Calculated properties

K2BaCuN6O12 (space group Fmmm), neutral K vacancy, 44-atom cell | r2SCAN | average outward displacement of the defect's nearest neighbors: 0.203 angstrom | largest host-atom relaxation distance: 0.286 angstrom
ordered Cd0.6Zn0.4Se0.8Te0.2 (space group R3m), neutral point defect Vac_Zn (next to 4 Se), 40-atom simulation cell | r2SCAN | average outward displacement of the defect's nearest neighbors: 0.022 angstrom | largest host-atom relaxation distance: 0.146 angstrom
CsCuSe3Zr (space group Cmcm), neutral point defect Vac_Zr, 36-atom simulation cell | r2SCAN | average outward displacement of the defect's nearest neighbors: 0.104 angstrom | largest host-atom relaxation distance: 0.199 angstrom
BiRhS2 (space group R-3m), neutral point defect Rh_Bi, 28-atom simulation cell | r2SCAN | average outward displacement of the defect's nearest neighbors: -0.194 angstrom | largest host-atom relaxation distance: 0.472 angstrom
BFS (space group P2_1/m), neutral point defect Vac_F, 24-atom simulation cell | r2SCAN+D3(BJ) | average outward displacement of the defect's nearest neighbors: 0.114 angstrom | largest host-atom relaxation distance: 0.115 angstrom
Cu4PdPt4 (space group I4/mmm), neutral point defect Vac_Cu, 27-atom simulation cell | r2SCAN | average outward displacement of the defect's nearest neighbors: -0.014 angstrom | largest host-atom relaxation distance: 0.050 angstrom
ordered Mg0.4Hg0.2Zn0.4S (space group Cm), neutral point defect Vac_S (next to 3 Mg and 1 Zn), 30-atom simulation cell | PBEsol | average outward displacement of the defect's nearest neighbors: -0.291 angstrom | largest host-atom relaxation distance: 0.477 angstrom
As6La5Y (space group C2/m), neutral point defect Vac_As (site 2 of 2), 36-atom simulation cell | r2SCAN | average outward displacement of the defect's nearest neighbors: 0.082 angstrom | largest host-atom relaxation distance: 0.154 angstrom
LaNa2SbTe4 (space group P2/m), neutral point defect La_Sb, 32-atom simulation cell | r2SCAN | average outward displacement of the defect's nearest neighbors: 0.116 angstrom | largest host-atom relaxation distance: 0.124 angstrom
LaNiCu11 (space group P-1), neutral Cu vacancy (next to 9 Cu, 2 La and 1 Ni), 26-atom cell | r2SCAN | average outward displacement of the defect's nearest neighbors: -0.014 angstrom | largest host-atom relaxation distance: 0.116 angstrom
Au6PdSn (space group P-6m2), neutral point defect Pd_Au (site 2 of 2), 24-atom simulation cell | r2SCAN | average outward displacement of the defect's nearest neighbors: -0.023 angstrom | largest host-atom relaxation distance: 0.101 angstrom
Ag6SnSb (space group P4/mmm), neutral Sn vacancy, 32-atom cell | r2SCAN | average outward displacement of the defect's nearest neighbors: -0.058 angstrom | largest host-atom relaxation distance: 0.125 angstrom